First-principles data

We ran PBEsol on HSE06 geometries on an O vacancy with 2 N in place of 2 O beside it (charge +2; 0.6 Å into the amorphous Al2O3 from the interface; nearest its centre are N at 0.5 Å, N at 1.1 Å and Al at 1.8 Å) in a stack of Al<sub>2</sub>O<sub>3</sub> on InGaZnO<sub>4</sub> (both amorphous) (remark: atoms' shifts narrowly missed their lab check; one small model of the interface; includes a wider rearrangement of the stack; an unsure alignment; atoms move off their sites) and found that its initial-state O 1s binding-energy shift caused by the defect (one atom 4.2 Å from the defect's centre) is 0.68 eV. We ran r²SCAN on r²SCAN+rVV10 geometries on a Si atom (bonded to 3 H and N, and to 2 O of the surface) of intact adsorbed trisilylamine on hydroxylated m-ZrO<sub>2</sub>(-111) at a bridging OH coverage of 4.5 nm⁻² (adsorbate coverage of 0.75 per nm²) and found that its Bader charge of Si (ground state) is 2.92 e, its Bader charge of Si (with the core hole, counting its charge) is 2.36 e and its adsorbate's gain of Bader electrons with the core hole (which overstates the charge transfer) is 0.41. When a dangling bond of N3≡Ga• type near the GaN(0001)/Al<sub>2</sub>SiO<sub>5</sub> interface (0.9 Å into the GaN from interface 1, the Ga face, (0001), of GaN against Al2SiO5, total charge 0, reaction: among the atoms of Ga• + H2, a step that breaks H-H and forms Ga-H) is calculated with r²SCAN+rVV10 (remark: one path at one site in one model; a more direct path may be much lower; the end was held apart, and is no minimum; not checked against measurements), the reverse barrier is 0.18 eV. We ran PBEsol on the band of the rock of SiH3 bonded to O (mixed with the skeletal bend at SiH3 bonded to O; 2 modes per cell) at the reacting site after the step O-H* + SiH3(NiPr2) → O-SiH3* + HNiPr2 on amorphous InGaZnO4 with 6.9 OH per nm² (1.2 nm² cell) (remark: not checked against measurements; one small patch, and a learned potential made the glass; the product may have lower forms) and found that its infrared intensity (per cell, field normal to the surface) is 27 km/mol. When a free-standing (10-10) slab, 3.03 nm thick, of tungsten carbide (WC) (space group P-6m2) (24 atomic layers thick, inequivalent surfaces, C termination on top) is calculated with PBEsol on rescaled r²SCAN geometries (remark: functionals differ widely on its moments), the density of states at the Fermi level is 0.236 states/(eV atom). When the reaction Zr* + 4 CF3COOH(g) → Zr vacancy holding 4 H + Zr(CF3COO)4(g) at a top Zr atom (originally bonded to 6 O) on bare m-ZrO<sub>2</sub>(-111) surface (cell area 1.33 nm²) is calculated with r²SCAN+rVV10 (remark: this method missed its lab check on which materials etch), the overall reaction energy per atom removed is -1.72 eV. We ran r²SCAN with a full core hole on an O atom (neighbours Ga at 1.83 Å (which has 4 O), Ga at 1.86 Å (3 O), In at 2.21 Å (6 O); 2.3 Å from the defect) at an O vacancy (charge 0; the missing O was bonded to 3 Ga; nearest metals Ga at 1.6 Å, Ga at 1.7 Å, Ga at 2.4 Å, Ga at 2.8 Å and Ga at 3.2 Å) in amorphous mixed oxide of indium, gallium and zinc in the atomic proportions 1:4:1 (spectral broadening 1 eV, measured ZnO peak used as the energy calibration standard) (remark: not checked against measurements; a learned potential made the glass) and found that its peak cross-section of the O K-edge absorption (1st of 4 peaks) is 0.98 Mb, its peak cross-section of the O K-edge absorption (2nd of 4 peaks) is 1.03 Mb, its peak cross-section of the O K-edge absorption (3rd of 4 peaks) is 0.61 Mb and its peak cross-section of the O K-edge absorption (4th of 4 peaks) is 0.44 Mb. We ran PBEsol on rescaled r²SCAN geometries on an excess oxygen atom in a-Pd<sub>80</sub>Si<sub>20</sub> (zero-point energy omitted, average of the model structures) (remark: not checked against measurements; a learned potential made the glass) and found that its solution energy at the most stable site (per atom, from triplet O2 gas) is -0.66 eV. When the reaction 5/3 AlH3(N(CH3)3)(g) + WCl5(g) → W(s) + 5/3 AlCl3(g) + 5/3 N(CH3)3(g) + 5/2 H2(g) is calculated with ωB97M(2) with measured sublimation enthalpies (remark: the same calculation in ωB97M-V missed its lab check), the reaction enthalpy at 298 K is -4.66 eV. When the formation of [Sb(C<sub>2</sub>H<sub>4</sub>NO<sub>2</sub>)(OH)<sub>5</sub>]⁻ and H<sub>2</sub>O from [Sb(OH)<sub>6</sub>]⁻ and C<sub>2</sub>H<sub>5</sub>NO<sub>2</sub> in aqueous media (ligand, in any protonation state: glycinate) is calculated with LC-ωPBE-D3(BJ)/SMD//B3LYP-D4 with no outer waters (remark: not checked against measurements, and ωB97M-V/SMD's mean absolute error on binding constants is 9.3 log units), the log10 of the equilibrium constant at 25 °C is -1.4. When an O atom (bonded to 3 Ga; 3.03 Å from the defect) at an O vacancy holding two H (charge +2; as one H on metal and a hydroxyl; the missing O was bonded to 2 Ga and 1 Zn; nearest metals Ga at 1.8 Å, Ga at 1.9 Å, Zn at 3.2 Å, Ga at 3.4 Å and Ga at 3.5 Å) in amorphous gallium zinc oxide with an atomic Ga:Zn ratio of 2:1 is calculated with HSE06 on r²SCAN geometries (remark: such values missed their lab check; a learned potential made the glass), the quadrupole coupling C_Q of ¹⁷O is -4.59 MHz. When a tellurium-vacancy complex (V<sub>Si</sub>–Te<sub>Si</sub>) in silicon (Si) (most favourable atomic arrangement for each defect charge) is calculated with HSE06 (remark: the spin is unsure), the transition level above valence band (+1/0) is 0.52 eV, the pressure coefficient of the transition level's height above the valence band (+1/0) is 7 meV/GPa and the pressure coefficient of the transition level's depth below the conduction band (+1/0) is -25 meV/GPa.